Computed values

At the PBEsol level, a 2D slab of VBr3 (vanadium(III) bromide) (biaxial strain ε_∥ = +0.5%) shows a maximum site-projected spin moment of 1.836 μB.
According to rev-vdW-DF2, ordered W0.25Mo0.75Se0.5Te1.5 (P-6m2) (remark: without LO-TO splitting) has a top zone-centre optical mode of 310 1/cm.